DFT results

Crystal, Symmetry, System, Method, Remark, Result
cesium hexafluoroaurate, R-3m, ε_biax = -1% in the (0001) plane, r2SCAN+SOC, -, theoretical smallest direct gap 2.839 eV
Pb1 Pt1 S2 Se1, C2/m, keeping the PtGeS2Se lattice, DFT-HSE06, "doubtful: a control may not isolate what it is meant to, or may not be quite as described", theoretical band gap 0.39 eV